layer of adsorbed N(CH₃)₂ on aluminum-terminated Al₃Ta (110), 1.4 nm² cell by rev-vdW-DF2 (remark: the surface itself rearranges; at best metastable in rev-vdW-DF2; a forced packing, past saturation; may be far too high, as forms that rebuild the surface were set aside) -> work function of the adsorbate-covered surface at 7.2 per nm² 3.43 eV
H⁻ production by DEA to gas-phase GaH(NH₂) with Ga(NH₂) as the neutral fragment by CCSD(T)//ωB97X-D3(BJ) (remark: not checked against measurements) -> thermochemical threshold Eth(0 K) 0.55 eV
Ru(0001), with a quarter layer of O in hcp hollows (2×2), C atom (in C7H5O2Ru; bonded to O and Ru, and to 3 Ru of the surface; one of 2 alike) of reacted RuCpEt(CO)2 (split into C7H5O2Ru (on Ru) and C2H5 (on Ru)), coverage 0.99 per nm² by r²SCAN ΔSCF on r²SCAN+rVV10 geometries (remark: its lab check passed, but had no case like this; other products may be lower) -> C 1s BE (vs. EF, one-point calibration to experiment) 285.54 eV
amorphous silicon oxycarbide with 9% C and no H (modelled as Si42C10O64), one CO2 molecule, at one cell's bottleneck, in a ring of 6 Si, 2 C and 4 O atoms, centred 1.61 Å from the nearest atom of the undisturbed glass, closest contact O to O 2.32 Å by r²SCAN+rVV10 (remark: the glass is a bond-switching model; for the intact gas, which may also react with the glass) -> length of the activated jump 8.1 Å, greatest start-to-end displacement of an atom of the glass matrix in the activated hop 0.1 Å, hopping barrier for that one jump from its shallower minimum, using coarser settings 3.32 eV, migration energy Em for that individual jump from its deeper side, computed with coarser settings 3.44 eV
Ba1 Hg1 (Pm-3m), r2SCAN structure by HSE06 -> ballistic-limit conductance per cross-sectional area, current crossing the (001) plane 0.468 ×10¹⁵ S/m², ballistic-limit conductance per cross-sectional area, current crossing the (110) plane 0.504 ×10¹⁵ S/m², ballistic-limit conductance per cross-sectional area, current crossing the (111) plane 0.528 ×10¹⁵ S/m²
CF adsorbed on amorphous SiO2 with 4.1 OH per nm², coverage 0.69 per nm², intact by ωB97M-V//r²SCAN+rVV10 (remark: the same calculation in r2SCAN+rVV10 missed its lab check; one small patch, and a learned potential made the glass; the surface is metastable, as it has a lower form; at best metastable, as a reacted form is lower in r2SCAN+rVV10) -> electronic adsorption energy ΔE_ads, exothermic negative -0.26 eV
borophosphosilicate glass with three B and two P to 14 Si (modelled as Si28B6P4O75), reaction B-O + HF → B-F + H-O of one molecule with one B-O bond, at one 1.35 Å bond picked for a low product, with the attacked B bonded to 3 O, and the leaving O to 1 B and 1 Si at an angle of 134° to the bond by PBE0-D3(BJ) on r²SCAN+rVV10 geometries (remark: not checked against measurements; the glass is a bond-switching model) -> reactant complex energy with respect to the isolated molecule and the empty glass -0.35 eV
cyclo[CH₂CH₂CH₂CHCH]* on Si-terminated tetragonal MoSi₂(112) by detailed balance with unit sticking on r²SCAN+rVV10//rev-vdW-DF2 (remark: the same calculation in rev-vdW-DF2 missed its lab check on binding energies) -> log10 k_des (s⁻¹) at 200 °C 2.5, log10 k_des (s⁻¹) at 300 °C 5.2, log10 k_des (s⁻¹) at 400 °C 7.1
product complex (PC) for the abstraction WO₂Cl₂(g) + SiH₃(g) → WO₂Cl(g) + SiH₃Cl(g), doublet by ωB97X-D3(BJ) -> entropy change from the isolated reactants at 298 K and 1 bar -136.3 J/(mol K), sum of Hirshfeld atomic charges Σq over the fragment from reactant 1 -0.22 e, fragment spin population of reactant 1 0.97
amorphous Ga-Zn oxide (Ga:Zn = 1:5), O atom (bonded to 2 Ga and 1 Zn; 3.38 Å from the defect) at an O vacancy (charge +2; the missing O was bonded to 1 Ga and 3 Zn; nearest metals Zn at 2.3 Å, Zn at 2.4 Å, Ga at 2.7 Å, Zn at 2.7 Å and Zn at 3.2 Å) by LAK on r²SCAN geometries (remark: such values missed their lab check; a learned potential made the glass) -> ¹⁷O C_Q 5.12 MHz
Ir (Fm-3m), P migration by the interstitial mechanism, at the highest saddle for diffusion in three dimensions, P next to 4 Ir by r2SCAN (remark: rough, from a coarse k-mesh) -> relaxation volume 22.0 Å³
antipolar orthorhombic (Pbca) ZrO2 with Gd on 6.25% of the cation sites and compensating vacancies on 1.56% of the O sites, clamped to the polar phase's (111) plane at -3% biaxial strain, in its own lowest orientation, one quasi-random Zr30Gd2O63 cell by r2SCAN (remark: not checked against measurements) -> shortest lattice parameter of the pseudocubic cell 5.030 Å, intermediate edge length of the pseudocubic cell 5.091 Å, longest cell edge in the pseudocubic setting 5.230 Å